Calculated properties

Calculations on ZrSi2O6 (space group C222, orthorhombic) with PBEsol yield a mean electron effective mass of 0.62 m_e.